{"compound": "LiTaPtCd", "space_group": "F-43m", "method": "PBEsol", "remark": "doubtful", "static dielectric constant κ": 32}
{"compound": "Li", "space_group": "Im3̄m, no. 229", "system": "[001] axis strained uniaxially by -1.2%", "method": "r²SCAN", "calculated E_gap [eV]": 0.0, "measured": "unstrained Li (bcc, Im-3m): band gap = 0 eV (a metal, no gap)"}
{"compound": "FePt2Cd", "space_group": "P4/mmm", "method": "PET-OMat-S (machine-learned potential)", "lowest zone-centre optic mode frequency (negative when imaginary) [cm^-1]": 76.44}
{"compound": "PtPdAgAl", "space_group": "P4mm", "method": "PBEsol", "ρ × λ (directional average) [10⁻¹⁶ Ω m²]": 11.30, "ρλ perpendicular to the c-axis [10⁻¹⁶ Ω m²]": 13.21, "ρ × λ parallel to the c axis [10⁻¹⁶ Ω m²]": 8.768, "Poisson's ratio (Hill)": 0.338, "polycrystalline longitudinal elastic wave velocity vl [km s⁻¹]": 4.586, "shear sound speed (polycrystalline) [km s⁻¹]": 2.266}
{"compound": "NbInO₄", "space_group": "C2/m, no. 12", "method": "HSE06", "calculated smallest valence-to-conduction band gap at the same k-point [eV]": 5.395}
{"compound": "MoHfB₄", "space_group": "Immm, no. 71", "method": "MACE-MPA-0 (machine-learned potential)", "volume [Å³ per atom]": 9}
{"compound": "Al₂GaAgIr₂Ti₃", "space_group": "Amm2, no. 38", "method": "SevenNet-l3i5 (machine-learned potential)", "heat of formation [eV/atom]": -0.6}
{"compound": "ZnHg₃CdSe₅", "space_group": "Imm2, no. 44", "system": "at p = 2 GPa", "method": "PBEsol", "volume [Å³ per atom]": 26}